We ran DFT-HSE06 on B substituting for Ge in Ag2ZnGeSe4 (I-4) (1 in 5) and found that its theoretical maximum gap around the Fermi energy is 1.325 eV and its theoretical E_LUMO − E_HOMO is 0.000 eV.

When Sc2S3 (#70) is calculated with DFT-HSE06, the theoretical maximum gap around the Fermi energy is 1.999 eV and the theoretical E_LUMO − E_HOMO is 1.999 eV. Experimentally, it has a band gap of 2.8 eV.